Task: estimate the DFT-LDA result for Mg4SSe2Te (Amm2).
Answer: density 3.297 g cm⁻³, nearest-neighbor distance averaged over all atoms 2.516 angstrom, lattice parameter a 4.193 angstrom, length of lattice vector b 8.406 angstrom, c 11.86 angstrom and ⟨d⟩ from the Mg site to its 4 NNs 2.574 angstrom

Q: What does GGA-PBE give for cubic dipotassium hexabromorhenate (ε_biax = -1% in the (111) plane) (remark: not the ground state)?
A: The lattice parameter a is 10.60 angstrom, the density is 4.147 g cm⁻³, the nearest-neighbor distance averaged over all atoms is 2.796 angstrom, the shortest center-to-vertex distance in the K coordination polyhedron is 3.729 angstrom, the longest K bond length in the first coordination shell is 3.789 angstrom and the ε⊥ (normal to the (111) plane) is 0.705 %.
As measured, unstrained K2ReBr6 (J1_1 type, Fm-3m) has a density of 4.4 g/cm³ (X-ray density). As measured, unstrained K2ReBr6 (K2PtCl6 type, Fm-3m) has a = 10.385 Å.

Task: estimate the GGA-PBE result for SrPbSn2O6 (Pmm2).
Answer: electron band mass 0.23 m_e

Q: What does GGA-PBE give for La2CoNiS6 (R-3)?
A: The enthalpy of formation is -1.1 eV atom⁻¹.

Q: What does r²SCAN+D3(BJ) give for diindium monoxide (In2O) (Pn-3m)?
A: The average DOS within approximately ±0.2 eV of the Fermi level is 0.436 states/eV per atom.

Task: estimate the PBE+D3(BJ) result for CuAu-I Al0.5Ga0.5As.
Answer: average volume per atom 23 Å3/atom

Task: estimate the MACE-MPA-0 (machine-learned potential) result for CdZnSSe (P3m1).
Answer: modulus of rigidity (Hill average) 20.42 GPa, modulus of elasticity (Hill average) 54.34 GPa, elastic stiffness coefficient c11 80.35 GPa, elastic stiffness coefficient c12 42.13 GPa, elastic stiffness coefficient c13 33.31 GPa and elastic stiffness coefficient c33 103.1 GPa

Q: What does GGA-PBEsol give for W6CoCu (Pm-3)?
A: The density is 17.44 g cm⁻³, the nearest-neighbor distance averaged over all atoms is 2.505 angstrom, the lattice parameter a is 4.886 angstrom and the ⟨d⟩ from the W site to its 14 NNs is 2.839 angstrom.